Relaxed structures from a DFT study of In on Hf's site next to In on Hf's site in HfO2 (P21/c)

They can include metastable forms, forms that only their symmetry keeps from distorting, and reference structures, such as a clean host or a free molecule. Many lattices were held, and may come from another functional. Learned potentials proposed many of the starting structures, and made any amorphous part.

A supercell with the defect (46 Hf, 2 In and 96 O atoms, charge -1, net moment 1 μB), relaxed in HSE06:
144
Lattice="-4.2489 10.3633 -5.2169 4.2489 10.3633 5.2169 11.0918 -5.1816 -5.2374" pbc="T T T"
In 7.684 5.299 -8.909
O 6.106 6.535 -7.898
O 6.591 3.789 -7.7
O 6.662 9.03 -7.722
O 8.495 11.242 -7.055
O 8.474 0.878 -7.042
O 3.346 6.041 -7.021
O 8.522 6.118 -7.027
Hf 5.078 4.975 -6.75
Hf 5.091 10.138 -6.761
Hf 7.296 2.371 -6.309
Hf 7.3 7.549 -6.314
Hf 2.191 7.561 -6.305
O 9.008 -1.713 -6.036
O 3.908 3.461 -6.015
O 9.006 3.483 -6.032
O -1.191 8.618 -6.03
O 3.913 8.641 -6.03
O 9.007 8.673 -6.003
O 10.809 -3.905 -5.351
O 10.848 1.28 -5.356
O 5.74 11.621 -5.35
O 5.738 1.259 -5.336
O 0.638 6.43 -5.335
O 5.735 6.436 -5.32
O 10.854 6.444 -5.343
O 0.629 11.637 -5.322
O 10.844 11.6 -5.348
O 6.216 3.93 -5.101
O 1.111 9.116 -5.107
O 6.211 9.112 -5.11
O 8.05 1.723 -4.422
O 2.935 6.913 -4.418
O 8.044 6.903 -4.418
O -2.061 12.059 -4.369
O 2.936 12.089 -4.42
O 8.043 12.073 -4.44
Hf 9.781 -2.404 -4.151
Hf 9.765 2.814 -4.156
Hf 9.747 13.169 -4.155
Hf 4.649 2.811 -4.134
Hf -0.461 7.993 -4.135
Hf 4.653 7.989 -4.142
Hf 9.762 7.988 -4.147
Hf -0.315 13.243 -4.123
Hf 4.659 13.169 -4.147
Hf 6.884 0.211 -3.698
Hf 11.981 0.215 -3.716
Hf 1.753 5.399 -3.697
Hf 6.872 5.4 -3.697
Hf 11.989 5.395 -3.706
Hf 1.768 10.573 -3.685
Hf 6.871 10.577 -3.704
Hf 11.981 10.58 -3.711
Hf 6.87 15.765 -3.702
O 8.596 -0.873 -3.422
O 3.479 4.32 -3.412
O 8.589 4.316 -3.421
O -1.562 9.487 -3.403
O 3.489 9.5 -3.416
O 8.583 9.487 -3.411
O 3.5 14.689 -3.423
O 8.574 14.672 -3.42
O 5.317 1.338 -2.723
O 10.428 1.332 -2.746
O 0.193 6.531 -2.722
O 5.319 6.534 -2.726
O 10.413 6.511 -2.735
O 0.236 11.729 -2.71
O 5.313 11.699 -2.741
O 10.409 11.676 -2.741
O 5.304 16.887 -2.729
O 5.794 -1.332 -2.505
O 10.892 3.844 -2.515
O 0.636 3.889 -2.547
O 5.789 3.852 -2.498
O 0.707 9.042 -2.485
O 5.792 9.035 -2.498
O 10.894 9.022 -2.512
O 0.7 14.24 -2.493
O 5.791 14.207 -2.506
O 2.495 0.825 -1.777
O 7.623 0.867 -1.814
O 7.613 6.05 -1.801
O 2.506 6.064 -1.821
O 12.717 6.051 -1.824
O 2.521 11.237 -1.803
O 7.618 11.238 -1.818
O 2.512 16.417 -1.803
Hf 4.203 -0.209 -1.526
Hf -0.906 4.964 -1.523
Hf 4.225 4.983 -1.532
Hf 9.336 4.97 -1.538
Hf -0.899 10.159 -1.533
Hf 4.228 10.15 -1.524
Hf 9.335 10.151 -1.54
Hf -0.899 15.322 -1.514
Hf 4.231 15.329 -1.529
Hf 6.457 2.374 -1.1
Hf 11.56 2.378 -1.106
In 1.329 2.457 -1.112
Hf 1.328 7.561 -1.087
Hf 6.446 7.568 -1.087
Hf 11.557 7.556 -1.096
Hf 1.338 12.734 -1.072
Hf 6.446 12.741 -1.09
Hf 1.318 17.927 -1.077
O 8.174 3.45 -0.822
O 13.248 3.478 -0.818
O 3.051 8.647 -0.798
O 8.163 8.649 -0.808
O 3.05 13.827 -0.811
O 3.143 3.505 -0.75
O 4.887 6.449 -0.111
O 9.98 6.442 -0.124
O 4.887 11.627 -0.14
O 10.468 3.93 0.099
O 0.207 3.975 0.134
O 5.442 3.954 0.123
O 0.239 9.11 0.116
O 5.357 9.115 0.114
O 10.47 9.115 0.1
O 0.242 14.282 0.112
O 5.36 14.288 0.097
O 0.202 19.414 0.071
O 2.087 6.874 0.79
O 7.193 6.931 0.804
O 12.28 6.91 0.794
O 2.067 12.08 0.797
O 7.181 12.091 0.808
O 2.062 17.266 0.805
Hf 3.787 7.996 1.088
Hf 8.914 8.005 1.081
Hf 3.789 13.168 1.08
Hf 6.045 5.436 1.533
Hf 6.002 10.589 1.538
O 2.587 4.227 1.83
O 2.596 9.476 1.812
O 7.737 9.506 1.802
O 2.59 14.667 1.806
O 4.392 11.655 2.417
O 4.442 6.514 2.496
O 4.922 9.022 2.713
Hf 3.373 10.177 3.701
